Ga5As3Se3 in Pmm2, As on Ga's site, site 1a at 0 0 0, in the growth that favours it most
functional: r2SCAN+rVV10 with HSE06 band edges
remark: further charges may be stable
defect formation energy with EF halfway between the VBM and CBM: 1.70 eV

SrTeO3·H2O(110) surface in No. 14, top layer Te, then H
functional: r2SCAN+rVV10
γ_surf: 0.5 J m-2

Sr2YAlS5(010) surface in No. 36, top layer S, then S
functional: r2SCAN
outward relaxation of surface S atoms relative to the slab center: -0.12 angstrom

PdU2S4(121) surface in No. 43, top layer S, then Pd2US
functional: r2SCAN
electron work function: 4.2 eV

LiGeBO4 in No. 82, Sb on the Ge site (SbGe)
functional: r2SCAN with HSE06 band edges
remark: further charges may be stable
free-to-bound emission linewidth at 300 K (hole capture in charge state -1): 0.81 eV

niobium tin carbide MAX phase in No. 194, neutral missing Sn atom (VSn), Sn-rich chemical potentials
functional: r2SCAN
formation energy before geometry optimization: 1.57 eV
net moment change: 0.0 μ_B

C4H6AgN3(110) surface in No. 122, top layer H, then H, half a layer of C, H, N, C, H, CN, half a layer of C, NH, AgH and H, from the bulk band edges
functional: HSE06
CBM depth below vacuum: 2.2 eV

rutile GeO2 in P42/mnm, Al on Ge's site next to interstitial H
functional: PBE0
association energy (Al_{Ge}^{-} + H_{i}^{+} -> (Al_{Ge}–H_{i})^{0}, positive = bound): 0.57 eV

Bi3Ga5O12 in No. 230, Si on the Ga site (SiGa), 24d: 0.38, 0, 0.25
functional: DD-RSH-CAM
remark: further charges may be stable
ε(+/0) − Ev: 4.56 eV
Ec − ε(+/0): 0.59 eV

Na2CdCl4 in Pbam, (010) surface, ending in Na over Cl, from the bulk band edges
functional: r2SCAN
VBM depth below vacuum: 7.6 eV

2H-WS2 in P63/mmc, Cl on S's site next to interstitial H
functional: HSE06
association energy (Cl_{S}^{+} + H_{i}^{+} -> (Cl_{S}–H_{i})^{2+}, positive = bound): -0.28 eV
association energy (Cl_{S}^{0} + H_{i}^{0} -> (Cl_{S}–H_{i})^{0}, positive = bound): 1.08 eV
association energy (Cl_{S}^{0} + H_{i}^{-} -> (Cl_{S}–H_{i})^{-}, positive = bound): 0.95 eV

SrAg2F8 in No. 97, neutral missing Ag atom (VAg), Ag-rich chemical potentials
functional: r2SCAN
formation energy before geometry optimization: 7.98 eV
net moment change: 1 μ_B

BiNbO4 in P-1, Sn on Bi's site, site 2i at 0.22 0.17 0.13
functional: r2SCAN with HSE06 band edges
ε(+/-) − Ev: 2.51 eV
Ec − ε(+/-): 1.33 eV

BaSrRhGe in No. 160
functional: r2SCAN+rVV10
layer exfoliation energy: 38.5 meV/Å^2
exfoliation energy E_exf: 155 meV per atom
monolayer density of states at the Fermi level: 0.70 per eV per atom
vacuum potential jump across the isolated layer: 0.07 eV
single-layer total magnetization: 0.43 μB per formula unit

CdBeO2(102) surface in No. 122, top layer O, then Cd2Be2O2
functional: r2SCAN
γ_surf: 1.1 J m-2

Sr2ZnO3 in No. 62, Al on the Zn site (AlZn)
functional: r2SCAN with HSE06 band edges
ε(+/0) − Ev: 4.27 eV
Ec − ε(+/0): 0.03 eV